Calculated properties

r2SCAN+rVV10 run on a bilayer of GaSe-type GaInSe2 (Se-Ga-In-Se from the bottom) on SnSe2 midway between AbC AbbA and AbC BccB stacking, sites lettered from the bottom, anions in capitals, strained to a common lattice (remark: not checked against measurements) finished: energy relative to AbC AbbA stacking = 18.48 meV per unit cell, interlayer spacing between the facing atomic planes = 3.311 Å, electrostatic potential step (vacuum above minus below) = -212.0 mV